At the r2SCAN+rVV10//rev-vdW-DF2 level, Ir(acac)(CO)2* → Ir(CO)2* + acac* on Ir(111) with 11.2 Al per nm² preadsorbed (1.61 nm² cell, acac: acetylacetonate) (remark: the same calculation in rev-vdW-DF2 missed its lab check on clean surfaces' barriers; the surface itself rearranges; the layer rearranges into a higher form than its reference, and a lower one may exist; the search may have missed a lower arrangement of the layer; no saddle was found on the path; it binds differently on the clean surface) shows a highest energy along the proposed pathway minus the clean-surface value, both relative to the gas phase of -1.90 eV.

According to rev-vdW-DF2, the reaction Ni(CH2CHCH2)(Cp)* → Ni(Cp)* + CH2CHCH2* on Ni-terminated δ-Ni2Si(100) (axes b < a < c) precovered with 1.9 CH2CHCH2 per nm² (surface cell area 1.05 nm²) (remark: this method missed its lab check on clean surfaces' barriers; the layer rearranges into a higher form than its reference, and a lower one may exist; no saddle was found on the path; it binds differently on the clean surface; the clean surface's value is doubtful) has a highest energy along the proposed pathway minus the clean-surface value, both relative to the gas phase of 1.65 eV.